Calculated properties

Task: estimate the r2SCAN+D3(BJ)-ATM result for a neutral Rh vacancy in SrMgRh4 (space group F-43m) (24-atom cell).
Answer: density of states within about 0.4 eV of the Fermi level 0.907 states/eV per atom

Q: What does GGA-PBEsol give for CaLa2Zn3 (space group P4/mmm)?
A: The density of states within about 0.4 eV of the Fermi level is 0.812 states/eV per atom, the shear modulus (Hill average) is 26.10 GPa, the Young's modulus (Hill average) is 65.72 GPa, the elastic constant C11 is 65.82 GPa, the elastic constant C12 is 37.36 GPa and the elastic constant C13 is 32.91 GPa.

Q: What does vdW-DF-cx give for the neutral Ir vacancy (VIr) (next to 12 Ir) in ZrIr7 (space group Fm-3m) (periodic cell with 32 atoms)?
A: The density of states within about 0.4 eV of the Fermi level is 0.759 states/eV per atom.

Task: estimate the HSE result for Ga substituting for Ti in ZrTi2N4 (space group Cmcm) (1 in 12).
Answer: density of states within about 0.4 eV of the Fermi level 0.094 states/eV per atom

Q: What does rMS-RPBEl give for a neutral La vacancy in LaRu2Sb2 (space group P4/nmm) (30-atom cell)?
A: The density of states within about 0.4 eV of the Fermi level is 0.636 states/eV per atom.

Task: estimate the LDA result for CoNi3Cu2Al6 (space group P4mm).
Answer: density of states within about 0.4 eV of the Fermi level 0.358 states/eV per atom, spin polarisation near the Fermi level 1.23 % and largest spin moment on one atom 0.197 μB

Task: estimate the GGA-PBEsol result for a neutral Al-on-As antisite (site 2 of 3) in InAl5N3As3 (space group Cm) (36-atom cell).
Answer: density of states within about 0.4 eV of the Fermi level 0.136 states/eV per atom

Task: estimate the HSE result for Y2RuAgC (space group P4/mmm).
Answer: density of states within about 0.4 eV of the Fermi level 0.374 states/eV per atom